First-principles data

crystal  case  functional  remark  energy of the segregated solute minus that of the solute on a substitutional site in bulk CoSi2 [eV]
CoSi2 (fluorite, C1), Σ11 (113)[1-10] symmetric tilt GB, Mn on Co site  substituting for Co 1.1 Å from the boundary plane, one solute atom per 0.94 nm²  r2SCAN meta-GGA  not checked against measurements; the solute relaxes over 1 Å off that site  -1.11
Cl substituting for Co at the coincidence interface of Si-terminated CoSi2(111) with N-terminated WC-type TaN(0001)  substituting on the most compressed Co site, one solute atom per 0.86 nm², matched at 7:12 surface cells, rotated by 10.9°, TaN strained by -2.2% and -2.2%  r2SCAN meta-GGA  not checked against measurements; an idealized interface, with no sites tried inside the TaN; a lower structure may exist; the clean interface may be only metastable  -0.74